With r2SCAN meta-GGA, we obtain for IrP2O7 (P-1) an occupation n_5d per Ir atom of 6.7, an Ir 5d-band center vs. VBM (occupied states) of -3.23 eV, an occupation n_3p per P atom of 1.1, a P 3p-band center vs. VBM (occupied states) of -6.99 eV, an occupation n_2p per O atom of 5.0 and an O 2p-band center vs. VBM (occupied states) of -4.67 eV.
With r2SCAN meta-GGA, we obtain for ZrTaPt4 (C2/m) an occupation n_4d per Zr atom of 2.9, a zirconium 4d band centre (filled states only, Fermi level at zero) of -2.94 eV, an occupation n_5d per Ta atom of 3.8, a tantalum 5d band centre (filled states only, Fermi level at zero) of -3.36 eV, an occupation n_5d per Pt atom of 8.9 and a platinum 5d band centre (filled states only, Fermi level at zero) of -3.34 eV.
With r2SCAN meta-GGA, we obtain for IrZnSn (P4/nmm) an occupation n_5p per Sn atom of 2.9 and a tin 5p band centre (filled states only, Fermi level at zero) of -3.70 eV.
With r2SCAN meta-GGA, we obtain for Y3MgIr8 (R3m) an occupation n_4d per Y atom of 2.2, an yttrium 4d band centre (filled states only, Fermi level at zero) of -3.02 eV, an occupation n_5d per Ir atom of 8.0 and an iridium 5d band centre (filled states only, Fermi level at zero) of -3.06 eV.
Calculations on ZrVZn4 (F-43m) with r2SCAN meta-GGA yield an occupation n_4d per Zr atom of 3.6, a zirconium 4d band centre (filled states only, Fermi level at zero) of -2.23 eV, an occupation n_3d per V atom of 4.1, a vanadium 3d band centre (filled states only, Fermi level at zero) of -1.55 eV, an occupation n_3d per Zn atom of 9.9 and a zinc 3d band centre (filled states only, Fermi level at zero) of -7.73 eV.
With r2SCAN+rVV10, we obtain for Bi2Sn3Te2S4 (R-3m) an occupation n_6s per Bi atom of 2.0, a Bi 6s-band center vs. VBM (occupied states) of -11.10 eV, an occupation n_6p per Bi atom of 2.5, an occupation n_5s per Sn atom of 1.9, a Sn 5s-band center vs. VBM (occupied states) of -5.98 eV and an occupation n_5p per Sn atom of 1.6.
Calculations on Y4CTe (C2/c) with r2SCAN meta-GGA yield an occupation n_4d per Y atom of 2.0, an occupation n_2p per C atom of 3.3, a carbon 2p band centre (filled states only, Fermi level at zero) of -2.26 eV, an occupation n_5s per Te atom of 1.6, a tellurium 5s band centre (filled states only, Fermi level at zero) of -12.47 eV and an occupation n_5p per Te atom of 4.5.
With r2SCAN+rVV10, we obtain for C6H7NO3S (Pca21) an occupation n_2p per N atom of 4.0, a N 2p-band center vs. VBM (occupied states) of -6.83 eV, an occupation n_3p per S atom of 1.5 and a S 3p-band center vs. VBM (occupied states) of -6.10 eV.
With r2SCAN meta-GGA, we obtain for Zr6ZnAs2 (P-62m) an occupation n_4p per As atom of 3.8 and an arsenic 4p band centre (filled states only, Fermi level at zero) of -3.70 eV.
With r2SCAN meta-GGA, we obtain for MgCo2Ge2 (I4/mmm) an occupation n_3d per Co atom of 8.1, a cobalt 3d band centre (filled states only, Fermi level at zero) of -1.81 eV, an occupation n_4s per Ge atom of 1.5, a germanium 4s band centre (filled states only, Fermi level at zero) of -9.47 eV, an occupation n_4p per Ge atom of 3.3 and a germanium 4p band centre (filled states only, Fermi level at zero) of -3.91 eV.
With r2SCAN+rVV10, we obtain for silver iodide (F-43m) an occupation n_4d per Ag atom of 9.9, an Ag 4d-band center vs. VBM (occupied states) of -3.12 eV, an occupation n_5p per I atom of 5.5 and an I 5p-band center vs. VBM (occupied states) of -2.68 eV.
Calculations on Hf4SnC2S (P-6m2) with r2SCAN meta-GGA yield an occupation n_5d per Hf atom of 3.0, a hafnium 5d band centre (filled states only, Fermi level at zero) of -3.72 eV, an occupation n_5s per Sn atom of 1.4, a tin 5s band centre (filled states only, Fermi level at zero) of -7.81 eV, an occupation n_5p per Sn atom of 2.7 and a tin 5p band centre (filled states only, Fermi level at zero) of -3.33 eV.
Calculations on Cs2NaMnO4 (P21/m) with r2SCAN+U yield an occupation n_5p per Cs atom of 5.9, a Cs 5p-band center vs. VBM (occupied states) of -7.98 eV, an occupation n_3d per Mn atom of 4.8, a Mn 3d-band center vs. VBM (occupied states) of -4.25 eV, an occupation n_2p per O atom of 5.0 and an O 2p-band center vs. VBM (occupied states) of -2.75 eV.
With r2SCAN+rVV10, we obtain for C8H16CuF6N4O4 (C2/c) an occupation n_2p per C atom of 2.2, a C 2p-band center vs. VBM (occupied states) of -6.89 eV, an occupation n_2p per O atom of 4.7, an O 2p-band center vs. VBM (occupied states) of -3.96 eV, an occupation n_2p per F atom of 5.1 and a F 2p-band center vs. VBM (occupied states) of -7.17 eV.
With r2SCAN+U+rVV10, we obtain for NiSO4 (P21/m) an occupation n_3d per Ni atom of 8.2, a Ni 3d-band center vs. VBM (occupied states) of -2.67 eV, an occupation n_3p per S atom of 1.2, a S 3p-band center vs. VBM (occupied states) of -6.65 eV, an occupation n_2p per O atom of 4.9 and an O 2p-band center vs. VBM (occupied states) of -3.50 eV.
With r2SCAN meta-GGA, we obtain for Hf2ZrCo2Pd2As4 (Pm) an occupation n_4d per Pd atom of 9.2, a palladium 4d band centre (filled states only, Fermi level at zero) of -3.60 eV, an occupation n_4s per As atom of 1.5, an arsenic 4s band centre (filled states only, Fermi level at zero) of -12.20 eV, an occupation n_4p per As atom of 3.7 and an arsenic 4p band centre (filled states only, Fermi level at zero) of -4.33 eV.